Calculated properties

formula  space group  system  method  γ_surf [J m-2]
ZnCa5O6  No. 12  (010) slab, slab thickness = 14.9 Å  rigid-ion Morse (force field)  1.43
CdZn4S2Se3  Imm2  (100) surface, 3.9 Å film  HSE06  0.29